1. SiH2/Rh(111) adsorption system: rev-vdW-DF2 (remark: a bond is so stretched that an adsorbate may be little more than its pieces; some starts fell apart, so it may be short-lived) shortest bond from adsorbate Si to surface Rh 2.31 Å, shortest bond from adsorbate H to surface Rh 1.63 Å, Si-H bond length within the adsorbate 1.90 Å
2. SiH3 adsorbed on Si-terminated MnP-type RhSi(011) (axes b < a < c): rev-vdW-DF2 (remark: some starts fell apart, so it may be short-lived) shortest bond from adsorbate Si to surface Rh 2.38 Å, shortest bond from adsorbate H to surface Rh 1.80 Å, longest Si-H bond length within the adsorbate 1.65 Å